{"compound": "La₄SbAsSe₂", "space_group": "P2/m", "method": "r2SCAN+rVV10", "reflectance (450 nm) [%]": 28, "reflectance (550 nm) [%]": 29, "reflectance (633 nm) [%]": 24, "reflectance (650 nm) [%]": 23}
{"compound": "Zn₂Ba₂P₂O", "space_group": "C2/m", "method": "r2SCAN", "mean Bader charge (Ba) [e]": 1.42, "mean Bader charge (Zn) [e]": 0.69, "mean Bader charge (P) [e]": -1.41, "mean Bader charge (O) [e]": -1.39}
{"compound": "Nb5P4", "space_group": "I4/m", "method": "r2SCAN", "calculated band gap [eV]": 0.00}
{"compound": "CsRb(O2)2", "space_group": "C2/m", "method": "r2SCAN", "electron effective mass [m_e]": 2.10}
{"compound": "ScHfZrAl", "space_group": "Pmmm", "method": "r2SCAN", "absorption of a small sphere in water (400 to 700 nm) [μm²/μm³]": 17, "absorption of a small sphere in water (700 to 1350 nm) [μm²/μm³]": 4.0}
{"compound": "Ga₃CuTi₃", "space_group": "C2/m", "method": "r2SCAN", "shear modulus [GPa]": 64.2, "Young's modulus [GPa]": 164, "Poisson ratio": 0.28, "density [g/cm³]": 6.43, "hydrostatic bulk modulus [GPa]": 124, "universal anisotropy index": 1.0}
{"compound": "GaCsHP₃O₁₀", "space_group": "Pca2₁", "method": "r2SCAN", "electron mass (along b) [m_e]": 0.49, "electron mass (along a) [m_e]": 0.50, "electron mass (along c) [m_e]": 0.54}
{"compound": "AlNiDy₃S₇", "space_group": "P6₃", "method": "r2SCAN", "distance to the next valence band of its spin [eV]": 0.00}
{"compound": "PbSnTe2", "space_group": "R3m", "method": "GW (G0W0 from r2SCAN)", "calculated band gap [eV]": 0.65}
{"compound": "CeLiF₅", "space_group": "I4₁/a", "method": "r2SCAN shifted to the HSE06 gap", "refractive index at 589 nm (across c)": 1.73, "refractive index at 589 nm (along c)": 1.71}
{"compound": "bromopyromorphite (Pb₅P₃O₁₂Br)", "method": "r2SCAN", "nearest neighbours (P–O) [Å]": 1.53, "nearest neighbours (Pb–O) [Å]": 2.37, "nearest neighbours (Pb–Br) [Å]": 3.20}
{"compound": "AgCdBr4", "space_group": "P2/m", "method": "r2SCAN+rVV10 shifted to the HSE06 gap", "calculated onset above band gap [eV]": 0.15, "onset of direct absorption at 10 per μm [eV]": 1.13, "direct absorption at 589 nm [per μm]": 24, "efficiency of an ideal solar cell 0.5 μm thick by direct absorption [%]": 26.4}
{"compound": "CrSrF₆", "space_group": "R-3", "method": "r2SCAN+U", "electrons per atom (filled shells, Cr 3d)": 3.6, "band centre from the valence band top (filled shells, Cr 3d) [eV]": -3.30, "electrons per atom (filled shells, F 2p)": 5.6, "band centre from the valence band top (filled shells, F 2p) [eV]": -2.94}
{"compound": "Sn₄Cu₃", "space_group": "R-3m", "method": "r2SCAN", "colour CIELAB (L*)": 91, "colour CIELAB (a*)": -1, "colour CIELAB (b*)": 3, "colour CIELAB (C*)": 3}
{"compound": "Mn₂As", "space_group": "Pm", "method": "r2SCAN", "log moment slope with log volume": 0.73, "hydrostatic bulk modulus [GPa]": 74.8}
{"compound": "Ir₂Ti₄O", "space_group": "Fd-3m", "method": "r2SCAN", "mean Bader charge (Ti) [e]": 1.48, "mean Bader charge (Ir) [e]": -2.23, "mean Bader charge (O) [e]": -1.44}